{"formula": "In4Pd2Mg3", "sg": "C2/m, #12", "xc": "r2SCAN", "imaginary part of the dielectric constant due to interband transitions at 0.5 eV": 86, "imaginary part of the dielectric constant due to interband transitions at 0.75 eV": 44, "imaginary part of the dielectric constant due to interband transitions at 1 eV": 38, "imaginary part of the dielectric constant due to interband transitions at 1.25 eV": 37, "imaginary part of the dielectric constant due to interband transitions at 1.5 eV": 32, "imaginary part of the dielectric constant due to interband transitions at 2 eV": 20}
{"formula": "Ga2ZnAuRh4", "sg": "P4/mmm, #123", "xc": "r2SCAN", "imaginary part of the dielectric constant due to interband transitions at 0.5 eV": 54, "imaginary part of the dielectric constant due to interband transitions at 0.75 eV": 32, "imaginary part of the dielectric constant due to interband transitions at 1 eV": 24, "imaginary part of the dielectric constant due to interband transitions at 1.25 eV": 22, "imaginary part of the dielectric constant due to interband transitions at 1.5 eV": 21, "imaginary part of the dielectric constant due to interband transitions at 2 eV": 20}
{"formula": "RuTaSc", "sg": "Cmcm, #63", "xc": "r2SCAN", "imaginary part of the dielectric constant due to interband transitions at 0.5 eV": 34, "imaginary part of the dielectric constant due to interband transitions at 0.75 eV": 31, "imaginary part of the dielectric constant due to interband transitions at 1 eV": 24, "imaginary part of the dielectric constant due to interband transitions at 1.25 eV": 25, "imaginary part of the dielectric constant due to interband transitions at 1.5 eV": 26, "imaginary part of the dielectric constant due to interband transitions at 2 eV": 32}
{"formula": "Zn2Ga9Al", "sg": "P4/mmm", "xc": "r2SCAN", "imaginary part of the dielectric constant due to interband transitions at 3 eV": 4.5, "imaginary part of the dielectric constant due to interband transitions at 5 eV": 1.4}
{"formula": "MgZr5In6", "sg": "C2/m", "xc": "r2SCAN", "imaginary part of the dielectric constant due to interband transitions at 3 eV": 16, "imaginary part of the dielectric constant due to interband transitions at 5 eV": 11}
{"formula": "Au2Pd8Te", "sg": "C2/m, #12", "xc": "r2SCAN", "imaginary part of the dielectric constant due to interband transitions at 3 eV": 10, "imaginary part of the dielectric constant due to interband transitions at 5 eV": 5.6}
{"formula": "La2Pt3AgGe4", "sg": "P-4m2", "xc": "r2SCAN", "imaginary part of the dielectric constant due to interband transitions at 3 eV": 9.0, "imaginary part of the dielectric constant due to interband transitions at 5 eV": 8.2}
{"formula": "Au4Na6K", "sg": "P-6m2, #187", "xc": "r2SCAN", "imaginary part of the dielectric constant due to interband transitions at 3 eV": 4.7, "imaginary part of the dielectric constant due to interband transitions at 5 eV": 2.8}
{"formula": "Al3Ho", "sg": "R-3m, #166", "xc": "r2SCAN", "imaginary part of the dielectric constant due to interband transitions at 0.5 eV": 69, "imaginary part of the dielectric constant due to interband transitions at 0.75 eV": 47, "imaginary part of the dielectric constant due to interband transitions at 1 eV": 39, "imaginary part of the dielectric constant due to interband transitions at 1.25 eV": 32, "imaginary part of the dielectric constant due to interband transitions at 1.5 eV": 32, "imaginary part of the dielectric constant due to interband transitions at 2 eV": 32}
{"formula": "NiLuB4", "sg": "Pbam, #55", "xc": "r2SCAN", "imaginary part of the dielectric constant due to interband transitions at 3 eV": 11, "imaginary part of the dielectric constant due to interband transitions at 5 eV": 9.1}
{"formula": "Zn3CaSi", "sg": "Imma, #74", "xc": "r2SCAN", "imaginary part of the dielectric constant due to interband transitions at 0.5 eV": 17, "imaginary part of the dielectric constant due to interband transitions at 0.75 eV": 28, "imaginary part of the dielectric constant due to interband transitions at 1 eV": 31, "imaginary part of the dielectric constant due to interband transitions at 1.25 eV": 25, "imaginary part of the dielectric constant due to interband transitions at 1.5 eV": 22, "imaginary part of the dielectric constant due to interband transitions at 2 eV": 19}
{"formula": "Ba6Sn2OS", "sg": "Fm-3m", "xc": "r2SCAN+rVV10", "imaginary part of the dielectric constant due to interband transitions at 0.5 eV": 14, "imaginary part of the dielectric constant due to interband transitions at 0.75 eV": 13, "imaginary part of the dielectric constant due to interband transitions at 1 eV": 12, "imaginary part of the dielectric constant due to interband transitions at 1.25 eV": 11, "imaginary part of the dielectric constant due to interband transitions at 1.5 eV": 10, "imaginary part of the dielectric constant due to interband transitions at 2 eV": 14}
{"formula": "Ir2Y", "sg": "P6_3/mmc, #194", "xc": "r2SCAN", "imaginary part of the dielectric constant due to interband transitions at 3 eV": 18, "imaginary part of the dielectric constant due to interband transitions at 5 eV": 7.2}
{"formula": "AuCaSr", "sg": "Pnma, #62", "xc": "r2SCAN", "imaginary part of the dielectric constant due to interband transitions at 3 eV": 2.4, "imaginary part of the dielectric constant due to interband transitions at 5 eV": 5.1}
{"formula": "CaGaGe", "sg": "P63/mmc", "xc": "r2SCAN", "imaginary part of the dielectric constant due to interband transitions at 0.5 eV": 2.9, "imaginary part of the dielectric constant due to interband transitions at 0.75 eV": 2.4, "imaginary part of the dielectric constant due to interband transitions at 1 eV": 6.5, "imaginary part of the dielectric constant due to interband transitions at 1.25 eV": 23, "imaginary part of the dielectric constant due to interband transitions at 1.5 eV": 18, "imaginary part of the dielectric constant due to interband transitions at 2 eV": 20}
{"formula": "Ga2Zn5Y", "sg": "Immm, #71", "xc": "r2SCAN", "imaginary part of the dielectric constant due to interband transitions at 0.5 eV": 60, "imaginary part of the dielectric constant due to interband transitions at 0.75 eV": 36, "imaginary part of the dielectric constant due to interband transitions at 1 eV": 34, "imaginary part of the dielectric constant due to interband transitions at 1.25 eV": 38, "imaginary part of the dielectric constant due to interband transitions at 1.5 eV": 33, "imaginary part of the dielectric constant due to interband transitions at 2 eV": 26}
{"formula": "Ag2YGe2", "sg": "I4/mmm, #139", "xc": "r2SCAN", "imaginary part of the dielectric constant due to interband transitions at 0.5 eV": 14, "imaginary part of the dielectric constant due to interband transitions at 0.75 eV": 44, "imaginary part of the dielectric constant due to interband transitions at 1 eV": 43, "imaginary part of the dielectric constant due to interband transitions at 1.25 eV": 27, "imaginary part of the dielectric constant due to interband transitions at 1.5 eV": 19, "imaginary part of the dielectric constant due to interband transitions at 2 eV": 14}
{"formula": "Bi4Pd15La", "sg": "P4/mmm, #123", "xc": "r2SCAN", "imaginary part of the dielectric constant due to interband transitions at 0.5 eV": 78, "imaginary part of the dielectric constant due to interband transitions at 0.75 eV": 42, "imaginary part of the dielectric constant due to interband transitions at 1 eV": 32, "imaginary part of the dielectric constant due to interband transitions at 1.25 eV": 25, "imaginary part of the dielectric constant due to interband transitions at 1.5 eV": 24, "imaginary part of the dielectric constant due to interband transitions at 2 eV": 31}
{"formula": "Pd6ZrY", "sg": "P4/mmm, #123", "xc": "r2SCAN", "imaginary part of the dielectric constant due to interband transitions at 0.5 eV": 2.2, "imaginary part of the dielectric constant due to interband transitions at 0.75 eV": 1.5, "imaginary part of the dielectric constant due to interband transitions at 1 eV": 6.7, "imaginary part of the dielectric constant due to interband transitions at 1.25 eV": 2.7, "imaginary part of the dielectric constant due to interband transitions at 1.5 eV": 8.4, "imaginary part of the dielectric constant due to interband transitions at 2 eV": 33}
{"formula": "ZnIrY2", "sg": "Amm2, #38", "xc": "r2SCAN", "imaginary part of the dielectric constant due to interband transitions at 0.5 eV": 71, "imaginary part of the dielectric constant due to interband transitions at 0.75 eV": 53, "imaginary part of the dielectric constant due to interband transitions at 1 eV": 47, "imaginary part of the dielectric constant due to interband transitions at 1.25 eV": 40, "imaginary part of the dielectric constant due to interband transitions at 1.5 eV": 21, "imaginary part of the dielectric constant due to interband transitions at 2 eV": 15}
{"formula": "NbIr2Si", "sg": "Cmcm, #63", "xc": "r2SCAN", "imaginary part of the dielectric constant due to interband transitions at 3 eV": 24, "imaginary part of the dielectric constant due to interband transitions at 5 eV": 10}
{"formula": "PdIrCa2P2", "sg": "Pmc2_1, #26", "xc": "r2SCAN", "imaginary part of the dielectric constant due to interband transitions at 0.5 eV": 21, "imaginary part of the dielectric constant due to interband transitions at 0.75 eV": 11, "imaginary part of the dielectric constant due to interband transitions at 1 eV": 15, "imaginary part of the dielectric constant due to interband transitions at 1.25 eV": 12, "imaginary part of the dielectric constant due to interband transitions at 1.5 eV": 14, "imaginary part of the dielectric constant due to interband transitions at 2 eV": 11}
{"formula": "Cu2Pt3Pd4", "sg": "C2/m, #12", "xc": "r2SCAN", "imaginary part of the dielectric constant due to interband transitions at 0.5 eV": 142, "imaginary part of the dielectric constant due to interband transitions at 0.75 eV": 76, "imaginary part of the dielectric constant due to interband transitions at 1 eV": 49, "imaginary part of the dielectric constant due to interband transitions at 1.25 eV": 37, "imaginary part of the dielectric constant due to interband transitions at 1.5 eV": 28, "imaginary part of the dielectric constant due to interband transitions at 2 eV": 20}
{"formula": "SbP2O6", "sg": "Cmcm, #63", "xc": "r2SCAN", "imaginary part of the dielectric constant due to interband transitions at 3 eV": 0.01, "imaginary part of the dielectric constant due to interband transitions at 5 eV": 3.4}